DFT results

compound; space group; system; method; remark; result
monoclinic HfO2; -; indium-copper pair (In_Hf–Cu_i), charge +1, spin 1/2, about C1 symmetry, nucleus: In with 7 O at 2.11 to 2.38 Å and 1 Cu at 2.51 Å, part of the defect, 2.51 Å from the atom with the most spin; hybrid DFT (HSE06); -; "¹¹⁵In nuclear quadrupole coupling constant -109 MHz; η_EFG 0.66; Voronoi atomic spin population ρ -0.003 electrons; local s-channel spin population (PAW-sphere projection) -0.001 electrons; p-orbital spin population in the atom's PAW sphere -0.002 electrons; d-projected spin magnetization within the atom's PAW sphere -0.001 electrons"
bixbyite In2O3; Ia-3, no. 206; molybdenum incorporated on the indium sublattice (Mo_In), charge +1, spin 1, on the In site with 6 O at a mean 2.19 Å, about C2 symmetry, nucleus: In with 6 O at 2.17 to 2.27 Å, 3.38 Å from the atom with the most spin, mean of 2 alike; PBEsol on HSE06 geometries; -; "¹¹⁵In nuclear quadrupole coupling constant 170 MHz; Voronoi atomic spin population ρ 0.018 electrons"
InGaZnO4; P2/m; Li on Zn's site next to W on In's site, Ga and Zn ordered in rows, charge +1, spin 1/2, on the In site with 6 O at a mean 2.19 Å, about C1 symmetry, nucleus: In with 6 O at 2.13 to 2.29 Å, 3.34 Å from the atom with the most spin; hybrid DFT (HSE06); sensitive to the k-mesh; "¹¹⁵In nuclear quadrupole coupling constant 173 MHz; η_EFG 0.59; Voronoi atomic spin population ρ 0.017 electrons; local s-channel spin population (PAW-sphere projection) 0.014 electrons; p-orbital spin population in the atom's PAW sphere 0.005 electrons; d-projected spin magnetization within the atom's PAW sphere 0.001 electrons"